First-principles data

## Zn₄SrBa₃O₈ in Pm, No. 6
DFT-r2SCAN results
static dielectric constant ε0: 18.2

## Sn₃SeS₅ in R3, No. 146
optB88-vdW results
incompressibility: 35 GPa

## alpha-quartz SiO2 in P3221, +2.25% shear strain between [1-100] and [0001]
DFT-PBEsol results
total energy per atom referenced to zero strain: 1.118 meV/atom
σ_shear: 1.246 GPa

## AlLaTe₂ in Pm, No. 6, -3.6% uniaxial strain parallel to [001]
DFT-PBEsol results
softest optical mode frequency at q = 0 (negative if unstable): 76.13 cm-1

## Zn₄HgS₃Se₂ in R3m, No. 160
DFT-PBEsol results
softest optical mode frequency at q = 0 (negative if unstable): 21.98 cm-1

## Zn₂BeSTe₂ in P6₃mc, No. 186, (112̄0) plane strained biaxially by +3%, remaining dimensions unchanged
DFT-HSE06 results
⟨dNN⟩: 2.416 Å
distance from tellurium to the closest atom in its first coordination shell: 2.522 Å
largest Te–ligand distance in the first coordination shell: 2.722 Å

## Ca2AgO6I in R3, +4.5% uniaxial strain along [1-100], other dimensions held
DFT-PBEsol results
total energy per atom referenced to zero strain: 13.81 meV/atom
uniaxial stress (+ tensile, − compressive): 6.670 GPa

## Bi₂Ti₂ZrSc in I4mm, No. 107
TM results
cell volume per atom: 21.5 Å3/atom

## CsLi2Sb in R-3m
AM05 results
E_form: -0.53 eV per atom

## Sc₂MgSe in R3̄m, No. 166
vdW-DF results
electronic DOS in a window of about ±0.2 eV centered on the Fermi energy: 0.859 states/eV per atom
Fermi-surface average of vF: 2.861 10⁵ m/s

## Mo₂W₂Ta in I4/mmm, No. 139
EAM (force field) results
cell volume per atom: 16.2 Å3/atom

## SiGe in Fmmm, No. 69, P = 1 GPa
Tersoff (force field) results
remark: doubtful: it relaxed to a cell whose proportions differ from the given one's by over 8%
softest optical mode frequency at q = 0 (negative if unstable): 200.0 cm-1

## ZrRb₂Cl₂I₄ in C2/m, No. 12
DFT-PBEsol results
remark: without LO-TO splitting
maximum zone-center phonon frequency (no LO-TO splitting): 309 cm-1

## Au₂SrBaP₂ in Imm2, No. 44
PET-OMat-S (machine-learned potential) results
remark: without LO-TO splitting
maximum zone-center phonon frequency (no LO-TO splitting): 277 cm-1

## VZrC in I4̄2d, No. 122
DFT-HSE06 results
cell volume per atom: 13.7 Å3/atom

## Pt₆CaB₂ in P6/mmm, No. 191
DFT-r2SCAN results
E_form: -0.65 eV per atom